With r2SCAN, we obtain for an O atom (bonded to 3 In and 1 Zn; 3.68 Å from the defect) at an O vacancy (charge 0; the missing O was bonded to 1 In, 1 Ga and 1 Zn; nearest metals Ga at 1.5 Å, In at 1.9 Å, Zn at 3.0 Å, Zn at 3.4 Å and Zn at 3.7 Å) in amorphous InGaZnO4 with a low mass density of 5.24 g cm⁻³ (remark: not checked against measurements; a learned potential made the glass; with the core hole its sign may differ) an initial-state O 1s binding-energy shift (relative to its element's mean in the defect-free film) of -0.29 eV and an initial-state O 1s binding-energy shift (relative to the same atom without the defect) of -0.01 eV.